Formula; Case; Method; Remark; Result
4H-SiC; pair made of a N dopant on a C site and a Si-site vacancy, 4H polytype, charge 0, spin 3/2, on the hexagonal site of C and the quasi-cubic site of Si, about Cs symmetry, nucleus: Si with 4 C at 1.84 to 1.89 Å, 1.84 Å from the atom with the most spin, mean of 2 alike; r2SCAN on HSE06 geometries; "a state with opposed spins is lower; not HSE06's ground state"; Voronoi atomic spin population ρ 0.005 electrons
amorphous SiO2 film surface with an areal OH density of 4.1/nm²; "reaction O-H* + Ru(EtCp)(dmpd) → O-Ru(EtCp)* + Hdmpd (Ru(EtCp)(dmpd) = (2,4-dimethylpentadienyl)(ethylcyclopentadienyl)ruthenium) at a full inhibitor layer of bis(dimethylamino)dimethylsilane (bound by SiMe2(NMe2)2 + H* → SiC4H12N* + C2H7N; 2.1 per nm²), less one molecule per cell,, cell footprint 1.45 nm², gas pressure set to 10 Pa"; transition-state theory on optB88-vdW//r2SCAN+rVV10; "not checked against measurements; one patch of a glass that a learned potential made; the reference layer relaxed to a lower form; the slab has a lower form; with estimated vibrations"; "−k_B d ln k_des/d(1/T) of the gaseous product at 250 °C 1.12 eV; log10 k in s⁻¹ for the product desorption step at 250 °C 8.8"